Simulation summary

Crystal  Space group  Method  Result
ScInSe$_{3}$  R3m  DD-RSH-CAM with spin-orbit coupling  theoretical difference between the lowest direct and fundamental band gaps (E$_{dir}$ − E$_{g}$) in DD-RSH-CAM 0.90 eV
Hg$_{3}$Ga$_{2}$S$_{6}$  C2  DD-r2SCANH with spin-orbit coupling  minimum direct energy gap less the fundamental gap with the dielectric-dependent hybrid DD-r²SCANH 0.00 eV